Computed values

- Ba2In3Ga [Cm, monoclinic]: r2SCAN EFG tensor eigenvalue V_zz for Ga 1.28 ×10²¹ V/m², quadrupole asymmetry parameter for gallium 0.79, modulus of the gallium nuclear quadrupole coupling e²Qq/h 5.30 MHz, Ga NQR frequency ν_NQR (highest line) 2.91 MHz